First-principles data

tetragonal Mn6CoPt [P4/mmm, tetragonal] / r2SCAN (remark: doubtful: the cells may be in different spin or electronic states, so their differences needn't come from the stated change) / DOS near EF (about ±0.4 eV) 1.265 states/eV per atom / spin polarisation in the vicinity of the Fermi level 19.34 % / maximum local spin moment 3.020 μ_B
trigonal RuCu8Al3 [P3m1, trigonal], Au_Cu (site 1 of 8), doped with 12.5% gold / HSE06 / DOS near EF (about ±0.4 eV) 0.310 states/eV per atom
A15 Mo3Pt, Au_Pt, on 1 of 8 sublattice sites / r2SCAN / DOS near EF (about ±0.4 eV) 0.953 states/eV per atom
SrMg6Sn2 [P4/mmm] / r2SCAN (remark: doubtful) / DOS near EF (about ±0.4 eV) 0.326 states/eV per atom
cubic Ta3Pd [Pm-3n, cubic], neutral C_i, calculated in a cell of 32 atoms / r²SCAN-L / DOS near EF (about ±0.4 eV) 0.903 states/eV per atom
orthorhombic MnFe5CoNi [Immm, orthorhombic], neutral Ni_Co, calculated in a cell of 32 atoms / r²SCAN+rVV10 / DOS near EF (about ±0.4 eV) 0.711 states/eV per atom / spin polarisation in the vicinity of the Fermi level -51.15 % / total spin moment per cell 77.88 μ_B / maximum local spin moment 2.993 μ_B
Ti2RhN [R-3m], C substituting for N, 1 in 7 / r2SCAN / DOS near EF (about ±0.4 eV) 0.653 states/eV per atom
rhombohedral Cr3GaN [R-3m, rhombohedral], Cd_Ga, on 1 of 7 sublattice sites / HSE06 / DOS near EF (about ±0.4 eV) 0.591 states/eV per atom
rhombohedral Ta4Nb3 [R-3m, rhombohedral] / HSE06 / DOS near EF (about ±0.4 eV) 1.130 states/eV per atom
hexagonal ordered ScTe0.5S0.5 [P63/mmc, hexagonal], neutral Va_S, calculated in a cell of 32 atoms / HSE12s / DOS near EF (about ±0.4 eV) 0.415 states/eV per atom
tetragonal WGe2 [I4/mmm, tetragonal], Ru_W, on 1 of 9 sublattice sites / SCAN+rVV10 / DOS near EF (about ±0.4 eV) 0.272 states/eV per atom
tetragonal Zr2InGa2 [P4/mbm, tetragonal], Si_Ga, doped with 12.5% silicon / r2SCAN / DOS near EF (about ±0.4 eV) 0.521 states/eV per atom
orthorhombic W3TaMo2Al2 [Pmm2, orthorhombic] / HSEsol / DOS near EF (about ±0.4 eV) 0.255 states/eV per atom / G_Hill 147.6 GPa / Young's modulus (Voigt–Reuss–Hill average) 372.7 GPa / max. Γ phonon freq. (computed cell) 364.4 cm^-1 / Poisson's ratio νH in the Hill approximation 0.262 / speed of sound (longitudinal, polycrystalline) 5.854 km s⁻¹
CoAl4 [I4/mmm], Ga substituting for Al (12-fold site), 1 in 36 / LDA / DOS near EF (about ±0.4 eV) 0.445 states/eV per atom
Nb3Te4 [P63/m] / MGGAC / DOS near EF (about ±0.4 eV) 0.398 states/eV per atom
Hf3Zr4CN6 [P1], neutral N vacancy (site 2 of 6), 28-atom cell / PBEsol / DOS near EF (about ±0.4 eV) 0.295 states/eV per atom